## AgSe3 in Im-3m
PBE results
remark: doubtful
density of states within about 0.2 eV of the Fermi level: 0.469 states/eV per atom
mean Fermi velocity: 7.386 10⁵ m/s

## HfZrGe2O8 in P2, -1% biaxial strain in the (100) plane
PBE results
energy relative to the unstrained cell: 1.543 meV/atom
mean in-plane stress, positive in tension: -1.918 GPa

## SnSi3CGe3 in Amm2, -1% uniaxial strain along [010]
PBEsol results
lattice constant a: 3.662 Å
lattice constant b: 8.136 Å
lattice constant c: 9.854 Å
density: 4.897 g/cm³
mean distance to the nearest neighbour: 2.224 Å
shortest distance from Ge to its first shell of neighbours: 2.391 Å

## ZrPtS2Se2 in Pm
PBE+D3(BJ) results
volume: 20.9 Å³ per atom

## HfO2 (hafnia) in Pca21
LDA results
remark: doubtful: it includes the strain energy of another functional's geometry
energy relative to the P21/c structure: 11.21 meV/atom

## Mn3ZnF8 in P-42m, -2.4% uniaxial strain along [001]
PBEsol results
mean transverse strain: 0.779 %

## InGa3Al2N6 in Pm, +2% uniaxial strain along [010]
PBEsol results
volume: 11.8 Å³ per atom

## MgCd2ZnS4 in R3m
SevenNet-0 (machine-learned potential) results
lowest optical phonon at the zone centre (negative if imaginary): 37.94 cm⁻¹